Compound  Space group  Functional  Enthalpy of formation [eV atom⁻¹]
HgCdSr4As4  #8  DFT (PBEsol)  -0.94